Computed values

| compound | symmetry | theory | cell volume per atom [A^3/atom] |
|---|---|---|---|
| La3Al4Sn2 | P-62m | DFT-r2SCAN | 25.4 |